1. Fe5PtCoNi3 (P4mm): PBEsol mean density of states in a window of roughly ±0.2 eV centred on E_F 0.860 states/eV per atom, near-E_F spin polarization -49.26 %, largest on-site spin moment 2.672 μB, magnetocrystalline anisotropy K per atom (K > 0 for an easy axis) 0.323 meV per atom, magnetocrystalline anisotropy energy density (positive for an easy axis) 4.540 MJ/m³, μ_orb of the most magnetic element 0.059 μB
2. Te3Se4 (#12), under an applied pressure of 4.5 GPa: r2SCAN+D3(BJ) longest center-to-vertex distance in the Se coordination polyhedron 2.854 Å, relative change in volume ΔV/V_0 -12.31 %
3. La3NbO7 (#63), +1.6% axial strain in the [010] direction: r²SCAN E_strained − E_unstrained 1.438 meV per atom, longitudinal stress in uniaxial tension (+) or compression (−) 2.155 GPa
4. FePt4Zn (#123), -3% equibiaxial strain in (001): PBEsol mean density of states in a window of roughly ±0.2 eV centred on E_F 0.616 states/eV per atom, near-E_F spin polarization -12.02 %, largest on-site spin moment 2.873 μB, μ_orb of the most magnetic element 0.065 μB, E_strained − E_unstrained 28.34 meV per atom, average of the two in-plane principal stresses (tension taken as positive) -11.48 GPa